non-crystalline ZrSiO4, reaction Si-O + H2 → Si-H + H-O of one molecule with one Si-O bond, at one 1.61 Å bond picked for a low transition state, with the attacked Si bonded to 4 O, and the leaving O to 1 Si and 1 Zr at an angle of 126° to the bond by transition-state theory on r²SCAN+rVV10 (remark: not checked against measurements; a learned potential made the glass; other bonds change too; the search is unsure in glasses with a metal; rough, as the saddle's unstable mode wasn't resolved; the attacked bond doesn't fully break; no tunnelling or back reaction) → log10(k/s⁻¹) at 400 °C, with the molecule already next to the bond 0.2, log10 of the rate in s⁻¹, normalized per bond, at the equilibrium gas loading for 1 bar and 400 °C -4.8, log10(k/s⁻¹) at 900 °C, with the molecule already next to the bond 4.7, log10 of the rate in s⁻¹, normalized per bond, at the equilibrium gas loading for 1 bar and 900 °C 0.0
zinc-blende GaP in F-43m, Sn migration by the interstitial mechanism, path: the lowest for long-range travel, charge +2 by DFT-r2SCAN (remark: not checked against measurements) → migration barrier 1.29 eV
4H-SiC in P63mc, F on C's site next to vanadium (V, which isn't a vacancy) on Si's site, 4H polytype, charge +1, spin 3/2, on the hexagonal site of C and the quasi-cubic site of Si, about C1 symmetry, nucleus: Si with 4 C at 1.85 to 1.89 Å, 3.08 Å from the atom with the most spin by PBEsol on HSE06 geometries (remark: this charge is never the stable one; a state with opposed spins is lower; the ground state is unsure) → Voronoi spin population of the atom 0.025 electrons
clean (110) surface of InP, O atom (in O3Ru; bonded to Ru, and to P and In of the surface) of reacted RuO4 (split into O3Ru (on In and P) and O (on In and P)), coverage 0.68 per nm² by PBEsol ΔSCF on r²SCAN+rVV10 geometries (remark: not checked against measurements; other products may be lower) → ΔBE(O 1s) vs. O bonded to Ru in RuO4(g) -2.79 eV
an O vacancy with added H near the interface of SiO2 on relaxed Si0.5Ge0.5(001), 0.0 Å into the amorphous SiO2 from interface 1 by DFT-HSE06 (remark: one site in one model; a metastable level; this method missed its lab check) → trap energy ET − EV for the +1/0 transition, with respect to the Si0.5Ge0.5 valence band 0.58 eV, trap energy ET − EV for the 0/-1 transition, with respect to the Si0.5Ge0.5 valence band 0.17 eV
amorphous mixed oxide of indium, gallium and zinc in the atomic proportions 1:3:6, Ga atom (bonded to 4 O; 3.09 Å from the defect) at an O vacancy with one H 3.7 Å away (charge -1; as H on metal; the missing O was bonded to 1 Ga and 3 Zn; the metals nearest to the vacant site are Ga at 1.3 Å, Ga at 1.7 Å, Zn at 2.3 Å, Zn at 3.3 Å and Zn at 3.4 Å) by DFT-r2SCAN (remark: not checked against measurements; a learned potential made the glass; metals trap two of the electrons, and in HSE06 such forms are almost never as stable as charge +1; without the cell's charged background, about 0.2 eV higher per unit of positive charge; with the core hole its sign may differ) → initial-state ΔBE(Ga 1s) vs. the Ga mean in the defect-free film 0.32 eV, initial-state ΔBE(Ga 1s) vs. the same atom without the defect 0.12 eV
O3 adsorbed on zinc-blende ZnS(110), with one H2S for each top Zn, a third of them split into SH and H, coverage 0.82 per nm², reacted: split into O2H (with H from the surface, on S) and SOH (with SH from the surface, on Zn), 1 O-O bond opened by HSE06-D3//r²SCAN+rVV10 (remark: not checked against measurements; other products may be lower) → reactive adsorption energy from the gas (negative if exothermic) -3.65 eV
cubic TiC in No. 225, substitutional tantalum impurity at the titanium site, rich limits set by the pure elements or spontaneous vacancies, ignoring other compounds by optB86b-vdW on r²SCAN geometries (remark: not checked against measurements) → heat of solution of bulk tantalum at the Ti-rich limit -1.11 eV, heat of solution of bulk tantalum at the C-rich limit -1.98 eV
amorphous oxide of In and Ga in the atomic ratio 3:1, O atom (bonded to 2 In and 1 Ga; 3.21 Å from the defect) at interstitial H (charge -1; as a hydroxyl; nearest metals Ga at 2.7 Å, Ga at 2.7 Å, In at 2.8 Å, In at 2.8 Å and Ga at 3.2 Å) by DFT-r2SCAN (remark: such values missed their lab check; a learned potential made the glass; metals trap two of the electrons, and in HSE06 such forms are almost never as stable as charge +1; includes a lasting rearrangement of the glass) → ¹⁷O quadrupole coupling constant (C_Q) 5.06 MHz, EFG asymmetry parameter η 0.33
hexagonal Ta2AlC in No. 194, diffusion of interstitial palladium by DFT-r2SCAN (remark: not checked against measurements) → barrier to migration parallel to the (001) plane 0.67 eV, highest saddle-point energy along the Pd diffusion path relative to bulk Pd 0.97 eV
amorphous mixed oxide of indium, gallium and zinc in the atomic proportions 2:3:1, Zn atom (bonded to 3 O; to 4 O without the defect; 2.53 Å from the defect) at an O vacancy with one H 3.4 Å away (charge -1; as H on metal; the missing O was bonded to 2 In, 1 Ga and 1 Zn; the metals nearest to the vacant site are In at 1.5 Å, In at 1.8 Å, In at 2.6 Å, In at 2.8 Å and Ga at 3.4 Å) by HSE06 on r²SCAN geometries (remark: such values missed their lab check; a learned potential made the glass; metals trap two of the electrons, and in HSE06 such forms are almost never as stable as charge +1) → ⁶⁷Zn quadrupole coupling C_Q (eQV_zz/h) 50.8 MHz
rutile GeO2 (P42/mnm) doped with Ce on 2.08% of the Ge sites (7.5×10²⁰ cm⁻³), periodic array of neutral dopants, at the undoped r2SCAN lattice, site symmetry mmm, no spin-orbit coupling by LAK on r²SCAN geometries (remark: not checked against measurements; another form is close in energy, and other methods may prefer it) → CB group velocity divided by that of the pristine host, corrected for supercell folding and taken at the level one electron per impurity atom would reach 0.96, fraction of spectral weight remaining in the unfolded conduction band at the one-electron-per-dopant filling level 86 %, Ce-projected weight of the conduction band at the EF expected for one electron per dopant 3.4 %, projected weight of the undoped conduction band on the atom to be replaced, at the level one electron per dopant would reach 1.2 %
amorphous mixed oxide of indium, gallium and zinc in the atomic proportions 3:1:1, O atom (neighbours Ga at 1.88 Å (which has 3 O), In at 2.07 Å (5 O), In at 2.10 Å (6 O); 2.94 Å from the defect) at an O vacancy (charge 0; the missing O was bonded to 2 In, 1 Ga and 1 Zn; nearest metals Ga at 1.4 Å, In at 2.0 Å, In at 2.2 Å, Zn at 2.6 Å and Ga at 3.2 Å), 1 eV broadening, energy scale calibrated to ZnO's measured peak by LAK with a full core hole on r²SCAN geometries (remark: not checked against measurements; a learned potential made the glass; it may ionize in a larger cell) → O K-edge absorption intensity at the top of peak 1 of 2 (as a cross section) 0.82 Mb, O K-edge absorption cross section at the 2nd of 2 peaks 0.90 Mb
orthorhombic RhSi in No. 62, substitutional lanthanum impurity at the silicon site by DFT-r2SCAN (remark: not checked against measurements; may not be converged with the cell's size) → La impurity formation energy, referenced to bulk La and bulk Si 2.98 eV
clean (100) surface of silicon with p(2×2) ordering of buckled dimers, N atom (in C4H10N; bonded to 2 C, and to Si of the surface) of reacted Ta(NtBu)(NEt2)3 (split into C12H29N3Ta (on Si) and C4H10N (on Si)), coverage 0.42 per nm² by PBEsol ΔSCF on r²SCAN+rVV10 geometries (remark: its lab check passed, but had no case like this; other products may be lower) → N 1s binding energy (referenced to the vacuum level of the adsorbate-free surface, calibrated to one measured line) 402.83 eV
amorphous HfO2 bearing 6.7 OH groups per square nanometer, C atom (bonded to 3 H and N) of intact adsorbed HNEtMe, coverage 0.84 per nm² by r²SCAN+rVV10 (remark: one small patch, and a learned potential made the glass) → shortest C–H bond 1.09 Å, C-H bond length (max) 1.10 Å, C-N bond distance 1.47 Å, z − z(top heavy atom of the adsorbate-free surface) -1.2 Å